Computed values

| formula | space group | functional | result |
|---|---|---|---|
| Ca3N6Nd2U | C2/m | r2SCAN | mean Bader basin volume (Ca) 12.7 Å³; mean Bader basin volume (Nd) 17.3 Å³; mean Bader basin volume (U) 15.3 Å³; mean Bader basin volume (N) 16.8 Å³ |
| Gd2Cu2O2TeSe | P4mm | r2SCAN | mean Bader basin volume (Gd) 15.7 Å³; mean Bader basin volume (Cu) 13.8 Å³; mean Bader basin volume (O) 12.7 Å³; mean Bader basin volume (Te) 32.5 Å³; mean Bader basin volume (Se) 25.7 Å³ |
| As2Pd8S | C2/m | r2SCAN | mean Bader basin volume (Pd) 15.7 Å³; mean Bader basin volume (As) 13.9 Å³; mean Bader basin volume (S) 14.8 Å³ |
| Cd2CoF8Sr | P2/m | r2SCAN+U | mean Bader basin volume (Sr) 15.4 Å³; mean Bader basin volume (Cd) 13.8 Å³; mean Bader basin volume (Co) 9.9 Å³; mean Bader basin volume (F) 13.0 Å³ |
| Na3S4U | Cmmm | r2SCAN | mean Bader basin volume (Na) 9.3 Å³; mean Bader basin volume (U) 18.6 Å³; mean Bader basin volume (S) 33.7 Å³ |
| BaCuF7Fe | C2 | r2SCAN+U | mean Bader basin volume (Ba) 23.3 Å³; mean Bader basin volume (Cu) 8.8 Å³; mean Bader basin volume (Fe) 7.2 Å³; mean Bader basin volume (F) 13.1 Å³ |
| Co2MnSc6 | Immm | r2SCAN | mean Bader basin volume (Sc) 14.8 Å³; mean Bader basin volume (Mn) 34.8 Å³; mean Bader basin volume (Co) 27.3 Å³ |
| Co2FeGaN | P4/mmm | r2SCAN | mean Bader basin volume (Fe) 10.2 Å³; mean Bader basin volume (Co) 10.6 Å³; mean Bader basin volume (Ga) 13.3 Å³; mean Bader basin volume (N) 7.7 Å³ |
| NbPt2Ta | Cmmm | r2SCAN | mean Bader basin volume (Ta) 13.5 Å³; mean Bader basin volume (Nb) 13.2 Å³; mean Bader basin volume (Pt) 18.9 Å³ |
| C3N2NbTi4 | R-3m | r2SCAN | mean Bader basin volume (Ti) 7.8 Å³; mean Bader basin volume (Nb) 10.6 Å³; mean Bader basin volume (C) 11.9 Å³; mean Bader basin volume (N) 11.8 Å³ |
| Sb4V5 | I4/m | r2SCAN | mean Bader basin volume (V) 12.9 Å³; mean Bader basin volume (Sb) 30.0 Å³ |
| In2O5Ti | Pnma | r2SCAN | mean Bader basin volume (In) 12.1 Å³; mean Bader basin volume (Ti) 6.9 Å³; mean Bader basin volume (O) 12.8 Å³ |
| AsCHfTa | P63mc | r2SCAN | mean Bader basin volume (Hf) 12.4 Å³; mean Bader basin volume (Ta) 12.7 Å³; mean Bader basin volume (C) 13.2 Å³; mean Bader basin volume (As) 21.2 Å³ |
| Al4IrRh | C2/m | r2SCAN | mean Bader basin volume (Rh) 26.6 Å³; mean Bader basin volume (Ir) 31.2 Å³; mean Bader basin volume (Al) 6.5 Å³ |
| C20H12B2Br2 | P21/c | r2SCAN+rVV10 | mean Bader basin volume (C) 11.1 Å³; mean Bader basin volume (H) 6.7 Å³; mean Bader basin volume (B) 3.4 Å³; mean Bader basin volume (Br) 35.5 Å³ |
| C16H12FNO2S | P-1 | r2SCAN+rVV10 | mean Bader basin volume (C) 10.5 Å³; mean Bader basin volume (H) 6.2 Å³; mean Bader basin volume (O) 17.6 Å³; mean Bader basin volume (N) 22.5 Å³; mean Bader basin volume (S) 5.4 Å³; mean Bader basin volume (F) 14.4 Å³ |